{"compound": "W4GeSi7", "space_group": "Amm2", "system": "Ga incorporated on the Si sublattice (site 3 of 5), 1 out of 14", "method": "DFT (PBE)", "lattice constant a [Å]": 3.248, "lattice constant b [Å]": 6.499, "lattice constant c [Å]": 15.95, "mean distance from the doped site to its 10 nearest neighbours [Å]": 2.681, "change in volume per atom [%]": 0.779}
{"compound": "BaPtP", "space_group": "P213", "system": "neutral Pt-on-P antisite, 24-atom cell", "method": "DFT (PBE)", "density of states within about 0.4 eV of the Fermi level [states/eV per atom]": 0.390}
{"compound": "WSi2", "system": "(0001) film, about 9 Å thick, with Ta for the outermost W", "method": "DFT (PBEsol)", "work function [eV]": 3.94}
{"compound": "CaFeSi2O6", "space_group": "C2/c", "system": "N substituting for O (site 1 of 3), 8.33% N", "method": "DFT (PBEsol)", "net spin moment of the cell [μB]": 9.001, "largest spin moment on one atom [μB]": 3.801}
{"compound": "Ta3CN2(010) surface", "space_group": "Amm2", "system": "4.6 Å slab", "method": "SevenNet-l3i5 (machine-learned potential)", "surface energy [J/m²]": 2.53}
{"compound": "InBP2", "space_group": "P3m1", "method": "MACE-MPA-0 (machine-learned potential)", "bulk modulus [GPa]": 70}
{"compound": "fluoroperovskite CaCsF3", "system": "neutral Ca vacancy, cell size N_atoms = 35", "method": "DFT (PBEsol)", "computed widest gap near the Fermi level [eV]": 7.051, "computed gap between filled and empty levels [eV]": 0.000}
{"compound": "Sn3GeO8", "space_group": "Immm", "system": "neutral Sn vacancy (site 2 of 2), 24-atom cell, from the pure elements", "method": "MACE-MPA-0 (machine-learned potential)", "formation energy [eV]": 11.18}
{"compound": "WZrHfN3", "space_group": "Imm2", "method": "PET-OMat-S (machine-learned potential)", "remark": "without LO-TO splitting", "highest zone-center phonon [cm⁻¹]": 588}
{"compound": "Pt5Ba", "space_group": "P6/mmm", "system": "Zn incorporated on the Pt sublattice (6-fold site), x_Zn = 3.33%", "method": "DFT (PBE)", "lattice constant a [Å]": 5.611, "lattice constant c [Å]": 4.340, "mean distance from the doped site to its 6 nearest neighbours [Å]": 2.691, "change in volume per atom [%]": -0.127}
{"compound": "BiSbS3", "space_group": "R3m", "system": "2D form, 3-layer slab", "method": "HSE06@PBE", "remark": "doubtful", "electron affinity [eV]": 5.03}
{"compound": "Ge4S2SeTe", "space_group": "Pm", "method": "DFT (PBEsol)", "computed widest gap near the Fermi level [eV]": 0.563, "computed gap between filled and empty levels [eV]": 0.563}